First-principles data

Within r²SCAN, Fe₄CoRh [C2/m, no. 12] is found to have a minimum Fe–Fe interatomic distance of 2.47 angstrom, a minimum Fe–Co interatomic distance of 2.48 angstrom and a minimum Fe–Rh interatomic distance of 2.54 angstrom.

Na2HfReO6 [I4/m] was studied in r²SCAN, where its minimum Re–O interatomic distance equals 1.90 angstrom, its minimum Hf–O interatomic distance equals 2.06 angstrom and its minimum Na–O interatomic distance equals 2.52 angstrom.

Ba₂Rh₃Ir₂B₄ [Fmmm, no. 69] was studied in r²SCAN, where its minimum Ir–B interatomic distance equals 2.15 angstrom, its minimum Rh–B interatomic distance equals 2.19 angstrom and its minimum Ba–B interatomic distance equals 3.13 angstrom.

Within r²SCAN, La₅In₃S [P1̄, no. 2] is found to have a minimum La–S interatomic distance of 2.92 angstrom, a minimum In–In interatomic distance of 3.17 angstrom and a minimum La–La interatomic distance of 3.22 angstrom.

Rb₄CeY₃Te₈ [R3̄m, no. 166] was studied in r2SCAN+rVV10, where its minimum Y–Te interatomic distance equals 3.11 angstrom, its minimum Ce–Te interatomic distance equals 3.19 angstrom and its minimum Rb–Te interatomic distance equals 3.57 angstrom.

ZnAs₄ [P2₁/c, no. 14] was studied in r²SCAN, where its minimum As–As interatomic distance equals 2.42 angstrom and its minimum Zn–As interatomic distance equals 2.64 angstrom.

Within r²SCAN, SrHoCuS₃ [Cmcm, no. 63] is found to have a minimum Cu–S interatomic distance of 2.32 angstrom, a minimum Ho–S interatomic distance of 2.72 angstrom and a minimum Sr–S interatomic distance of 2.98 angstrom.

Sr₂Cu₂In₃ [C2/m, no. 12] was studied in r²SCAN, where its minimum Cu–In interatomic distance equals 2.68 angstrom and its minimum Sr–Cu interatomic distance equals 3.19 angstrom.